DFT results

- rhombohedral MnCo3 [R-3m, no. 166], -1% equibiaxial strain in (0001): PBEsol calculated band gap 0.00 eV